Calculated properties

- Ga4AlP3As2 (Cm), neutral P-on-As antisite, 30-atom cell: DFT (PBE) theoretical maximum gap around the Fermi energy 1.131 eV, theoretical energy gap between occupied and unoccupied states 1.131 eV
- Ag3In (Cmmm, orthorhombic), substitutional platinum impurity at the silver site (site 2 of 2), doped at 1 in 24, biaxially strained by +0.5% in the (110) plane: DFT (PBEsol) density of electronic states g(E) within roughly 0.4 eV on either side of the Fermi level 0.300 states/eV per atom